First-principles data

DFT (PBE) predicts that Mo1 N1 Ta1 W1 (space group No. 129) has a net magnetic moment μ of 0.00 μB/atom.